r²SCAN run on quartz (silica) (space group P3221, no. 154), (Zr_Si + As_Si) complex, charge +1, atom: O with 1 As at 1.66 Å and 1 Zr at 2.02 Å, 1.7 Å from the defect finished: ground-state partial charge on oxygen from Bader analysis = -1.18 e, change in O Bader charge relative to the perfect crystal = 0.44 e
r2SCAN on r2SCAN+rVV10 geometries run on clean monoclinic HfO2(001) slab, surface O atom (bonded to 4 Hf; 2.9 Å below the adsorbate-free surface's top heavy atom) beside intact adsorbed acetylacetone (enol), coverage 0.95 × 10¹⁴ cm⁻² (remark: the surface is metastable, as it has a lower form; at best metastable, as a reacted form is lower; a bond of the surface opens) finished: initial-state Bader charge of O (no core hole) = -1.35 e, Bader charge on O in the core-hole state, including the charge of the hole = -0.82 e
r2SCAN on r2SCAN+rVV10 geometries run on pristine (0001) facet of α-phase Al2O3, surface O atom (bonded to 3 Al, and to Nb of the adsorbate; 0.1 Å below the adsorbate-free surface's top heavy atom; O-Al 1.81 to 1.99 Å, O-adsorbate Nb 2.23 Å) beside reacted NbCl5 (split into Cl4Nb (on Al and O) and Cl (on Al)), coverage 0.73 × 10¹⁴ cm⁻² (remark: other products may be lower) finished: initial-state Bader charge of O (no core hole) = -1.57 e, Bader charge on O in the core-hole state, including the charge of the hole = -0.94 e